- Mg6Pd2Cu (space group P-3m1), (11-20) surface, 9.1 Å film: r²SCAN (remark: doubtful) electronic density of states near the Fermi level (within about 0.2 eV) 0.377 states/eV per atom
- triclinic Sn2ZrHf2Se10 (space group #2), Zr_Hf^{0}, 30-atom cell: HSE06+D3(BJ) (remark: doubtful: the average over energy may be far from the value at the Fermi level itself, and can even change the other way) electronic density of states near the Fermi level (within about 0.4 eV) 0.093 states/eV per atom
- α-cristobalite GeO2 (space group P41212), Rh substituting for Ge, 1 in 8: DD-PBE0 calculated ε(lowest unoccupied) − ε(highest occupied) 4.151 eV, total spin magnetic moment of the cell 1 μB, maximum local spin moment 0.678 μB
- orthorhombic PtMg2Ca (space group #62): mBEEF electronic density of states near the Fermi level (within about 0.4 eV) 0.463 states/eV per atom
- monoclinic Zr2Hf3S2Se8 (space group #8): r2SCAN+D3(BJ) (remark: doubtful) CBM effective mass 0.52 m0
- hexagonal Hg3Yb (space group #194): mBEEF electronic density of states near the Fermi level (within about 0.2 eV) 0.398 states/eV per atom
- Sc4AgZn (space group P4/mmm), Cd substituting for Zn, 1 in 4: PBEsol ΔE_sub 0.25 eV
- Cu4In4Te3SeS4 (space group P1): PET-OMat-S+D3(BJ) (machine-learned potential) mean atomic volume 24.4 Å³ per atom